Calculations on Pb8Se3S3Te2 in F222 with PET-OMat-S (machine-learned potential) (remark: doubtful: the cell and its end members may not have kept one structure) yield an energy of mixing from Pb4Se3Te and Pb4S3Te in the Fmmm structure of 11.48 meV/atom.